Calculated properties

At the SevenNet-0 (machine-learned potential) level, PtTaF6 (C2/m) (remark: doubtful: it includes the strain energy of another functional's geometry) shows a ΔE<sub>f</sub> of -2.19 eV per atom. According to r2SCAN meta-GGA, Ir<sub>7</sub>Sn (Fm-3m, no. 225) (remark: doubtful: it includes the strain energy of another functional's geometry) has a ΔE<sub>f</sub> of 0.02 eV per atom.